formula; system; method; remark; thermochemical threshold Eth(0 K) [eV]
the gas-phase dissociative electron attachment e⁻ + GaBr3(CO) → GaBr2(CO)⁻ (as loosely held pieces) + Br; -; B2GP-PLYP-D3(BJ)//ωB97X-D3(BJ); not checked against measurements; 0.60
the gas-phase dissociative electron attachment e⁻ + InMe2(dmae) → InMe2⁻ + dmae; dmae: 2-dimethylaminoethoxo; ωB97M-V//ωB97X-D3(BJ); not checked against measurements; 2.85
the gas-phase dissociative electron attachment e⁻ + CrO2Cl(NH2) → CrO2Cl⁻ + NH2; -; B2GP-PLYP-D3(BJ)//ωB97X-D3(BJ); "not checked against measurements; the double hybrid and the other functionals disagree"; 1.12
gas-phase dissociative electron attachment e⁻ + Ga(NEtMe)2 → Ga(NEtMe) + NEtMe⁻; -; B2GP-PLYP-D3(BJ)//ωB97X-D3(BJ); not checked against measurements; 0.49
gas-phase EI fragmentation pathway GeOBr2 + e⁻ → GeBr2 + O⁺ + 2e⁻; -; PBE0-D3(BJ)//ωB97X-D3(BJ); not checked against measurements; 17.09
gas-phase EI fragmentation pathway PtS2 + e⁻ → PtS + S⁺ + 2e⁻; -; B2GP-PLYP-D3(BJ)//ωB97X-D3(BJ); not checked against measurements; 13.56
gas-phase dissociative electron attachment e⁻ + SiCl(NHMe) → Si(NHMe) + Cl⁻; -; PBE0-D3(BJ)//ωB97X-D3(BJ); not checked against measurements; 0.94
the gas-phase dissociative ionization e⁻ + HfF(NMe2) → HfF⁺ + NMe2 + 2 e⁻; -; PBE0-D3(BJ)//ωB97X-D3(BJ); not checked against measurements; 10.94
gas-phase dissociative electron attachment e⁻ + HfF4(PMe3) → HfF4⁻ + PMe3; -; PBE0-D3(BJ)//ωB97X-D3(BJ); not checked against measurements; 0.54
dissociation of an isolated InH2F molecule into InH2 and F⁻ upon capture of a free electron; -; r2SCAN-D4//ωB97X-D3(BJ); not checked against measurements; 1.76
electron-induced dipolar dissociation of gaseous GaClI2 into Cl⁻ and GaI2⁺; -; ωB97M-V//ωB97X-D3(BJ); not checked against measurements; 7.80
the gas-phase ion-pair formation e⁻ + NiCp2 → NiCp⁺ + Cp⁻ + e⁻; -; PBE0-D3(BJ)//ωB97X-D3(BJ); not checked against measurements; 8.51
the gas-phase dissociative ionization e⁻ + SiH(vinyl) → SiH⁺ + C2H3 + 2 e⁻; -; CCSD(T)//ωB97X-D3(BJ); not checked against measurements; 11.51
gas-phase dissociative ionization e⁻ + n-C4H10 → CH3CHCH2CH3⁺ + H + 2 e⁻; parent molecule: butane; r2SCAN-D4//ωB97X-D3(BJ); -; 11.16
electron ionization of gaseous BH3(OH2) with neutral loss of BH3 to leave H2O⁺ and 2 free electrons; -; ωB97M-V//ωB97X-D3(BJ); not checked against measurements; 12.95
the gas-phase dissociative ionization e⁻ + Ge(SiCl3)Cl3 → GeCl3⁺ + SiCl3 + 2 e⁻; -; ωB97M-V//ωB97X-D3(BJ); not checked against measurements; 11.42
the gas-phase ion-pair formation e⁻ + RuCl2Br → RuClBr⁺ + Cl⁻ + e⁻; -; r2SCAN-D4//ωB97X-D3(BJ); not checked against measurements; 8.52
the gas-phase dissociative electron attachment e⁻ + MoCpCl(CO) → MoCp(CO) + Cl⁻; -; r2SCAN-D4//ωB97X-D3(BJ); "not checked against measurements; a ground state's spin is unsure"; 1.07
the gas-phase dissociative ionization e⁻ + SbOCl → SbO + Cl⁺ + 2 e⁻; -; ωB97M-V//ωB97X-D3(BJ); not checked against measurements; 16.39
gas-phase ion-pair formation e⁻ + n-C4H10 → nBu⁺ (rearranged) + H⁻ + e⁻; parent molecule: butane; B2GP-PLYP-D3(BJ)//ωB97X-D3(BJ); not checked against measurements; 10.74
gas-phase dissociative electron attachment e⁻ + BH2(tBu) → BH(tBu)⁻ + H; -; ωB97M-V//ωB97X-D3(BJ); "not checked against measurements; a ground state's spin is unsure"; 4.21
OH⁻ formation from gaseous Ta(OH)3 by electron-induced ion-pair dissociation, leaving Ta(OH)2⁺; -; B2GP-PLYP-D3(BJ)//ωB97X-D3(BJ); "not checked against measurements; a ground state's spin is unsure"; 10.54
the gas-phase dissociative ionization e⁻ + CHF2Cl → CHFCl⁺ + F + 2 e⁻; -; CCSD(T)//ωB97X-D3(BJ); -; 13.46
gas-phase dissociative ionization e⁻ + SiH2(iPr) → SiH2⁺ + iPr + 2 e⁻; -; r2SCAN-D4//ωB97X-D3(BJ); not checked against measurements; 11.40